{"compound": "NbIrCo₂", "space_group": "Amm2", "system": "uniaxial strain ∥ [010]: -2%", "method": "SevenNet-0 (machine-learned potential)", "volume [Å³/atom]": 13.2}